With HSE06-D3(BJ)//r2SCAN+rVV10, we obtain for the reaction O-H* + HfCl4 → O-HfCl3* + HCl at a full inhibitor layer of butanethiol (bound by BuSH + OH* → C4H9S* + H2O; 3.8 per nm²) on hydroxylated monoclinic HfO2(-111) surface with 2.3 terminal and 2.3 bridging OH groups per nm² (1.31 nm² cell) (remark: not checked against measurements; from a constrained structure, not a true saddle; the true top may be higher) a TS energy relative to separated reactants of 0.39 eV, an activation barrier relative to the adsorbed state of 1.72 eV and a shift of the transition-state energy by the inhibitor, inhibited less uninhibited surface, each at its best site of 3.05 eV.
With rev-vdW-DF2//r2SCAN+rVV10, we obtain for the reaction [C4H9S]* + ZrCp(NMe2)3 → NMe2* + [C4H9S]Zr(C5H5)(NMe2)2 (ZrCp(NMe2)3 = (cyclopentadienyl)tris(dimethylamido)zirconium) at a full inhibitor layer of butanethiol (bound by BuSH → C4H9S* + ½ H2; 5.6 per nm²), less one molecule per cell, on clean TiN (100) facet (1.78 nm² cell) (remark: not checked against measurements; from a constrained structure, not a true saddle; the reference layer relaxed to a lower form) a TS energy relative to separated reactants of 4.37 eV.
With transition-state theory on r2SCAN+rVV10, we obtain for the reaction MoO2Cl2 → MoO2Cl* + Cl* at a full inhibitor layer of (dimethylamino)trimethylsilane (bound by SiMe3(NMe2) → SiC5H14N* + ½ H2; 2.0 per nm²) on bare tetragonal W2N(001), of the β-Mo2N type (1.46 nm² cell, gas at 10 Pa) (remark: not checked against measurements; from a constrained structure, not a true saddle; its electronic state is in doubt; the slab has a lower form; with estimated vibrations) an Arrhenius activation energy Ea with the adsorbed state as initial state, T = 400 °C of 1.30 eV, a log10(ν / s⁻¹) of the reaction out of the adsorbed state at 400 °C of 13.2, a base-10 logarithm of the unimolecular rate constant from the adsorbed state in s⁻¹ at 400 °C of 3.5, a common logarithm of the rate coefficient for the reverse process (per second) at 400 °C of 4.5 and a log10(forward TOF / s⁻¹) at 400 °C, without the back reaction of 3.4.
With optB88-vdW//r2SCAN+rVV10, we obtain for the reaction Hf(NMe2)4 → Hf(NMe2)3* + NMe2* (Hf(NMe2)4 = tetrakis(dimethylamido)hafnium) at a full inhibitor layer of butylphosphonic acid (bound by BuPO3H2 + OH* → PC4H10O3* + H2O; 3.4 per nm²), less one molecule per cell, on amorphous MoO3 with 4.1 OH per nm² (a model of molybdenum's native oxide) (1.46 nm² cell) (remark: not checked against measurements; a structure isn't fully relaxed; one patch of a glass that a learned potential made; other bonds change too; the reference layer relaxed to a lower form) an energy of the adsorbed products relative to the separated reactants of -2.57 eV.
Calculations on the reaction MoO2Cl2 → MoO2Cl* + Cl* at a full inhibitor layer of butanethiol (bound by BuSH → C4H9S* + ½ H2; 6.5 per nm²) on bare NiAl(110) (0.92 nm² cell, gas at 10 Pa) with transition-state theory on r2SCAN+rVV10 (remark: not checked against measurements; an inhibitor lifts off the surface, over an unknown barrier; from a constrained structure, not a true saddle; includes a rearrangement of the surface; the inhibitors move aside, over an unknown barrier; the top may be a constrained point on the way into the layer; with estimated vibrations) yield an Arrhenius activation energy Ea with the adsorbed state as initial state, T = 400 °C of 1.16 eV, a log10(ν / s⁻¹) of the reaction out of the adsorbed state at 400 °C of 11.2, a base-10 logarithm of the unimolecular rate constant from the adsorbed state in s⁻¹ at 400 °C of 2.6 and a log10(forward TOF / s⁻¹) at 400 °C, without the back reaction of -6.2.
With transition-state theory on rev-vdW-DF2//r2SCAN+rVV10, we obtain for tricarbonyl(trimethylenemethane)ruthenium adsorbed on a full inhibitor layer of butylphosphonic acid (bound by BuPO3H2 → PC4H10O3* + H*; 2.8 per nm²) on wurtzite CoO(0001) with 5.7 bridging OH per nm² (a model of cobalt's native oxide) (1.40 nm² cell) (remark: not checked against measurements; this method nearly closes the oxide's gap; with estimated vibrations) a log10 of the rate constant for non-dissociative desorption in s⁻¹ at 150 °C of 12.7.
With rev-vdW-DF2//r2SCAN+rVV10, we obtain for the reaction Ru(tmm)(CO)3 → Ru(tmm)(CO)2* + CO* (Ru(tmm)(CO)3 = tricarbonyl(trimethylenemethane)ruthenium) at a full inhibitor layer of 3-hexyne (bound by hexyne → C6H9* + ½ H2; 3.0 per nm²) on bare Pt(111) surface (1.67 nm² cell) (remark: not checked against measurements; a higher saddle may lie on the way; a surface atom is drawn up, over an unknown barrier; an unconfirmed saddle; the inhibitors move aside, over an unknown barrier) a TS energy relative to separated reactants of 2.29 eV, an activation barrier relative to the adsorbed state of 2.84 eV and a shift of the transition-state energy by the inhibitor, inhibited less uninhibited surface, each at its best site of 5.29 eV.
With transition-state theory on r2SCAN+rVV10, we obtain for the reaction [C4H9S]* + SiH2I2 → I* + [C4H9S]SiH2I* at a full inhibitor layer of butanethiol (bound by BuSH → C4H9S* + ½ H2; 6.1 per nm²), less one molecule per cell, on bare W(110) (1.48 nm² cell, gas at 10 Pa) (remark: not checked against measurements; from a constrained structure, not a true saddle; the reference layer relaxed to a lower form; the top may be a constrained point on the way into the layer; with estimated vibrations) an Arrhenius activation energy Ea with the adsorbed state as initial state, T = 400 °C of 0.03 eV, a log10(ν / s⁻¹) of the reaction out of the adsorbed state at 400 °C of 13.2, a base-10 logarithm of the unimolecular rate constant from the adsorbed state in s⁻¹ at 400 °C of 12.9 and a log10 of the reaction probability per impingement at T = 400 °C of -1.9.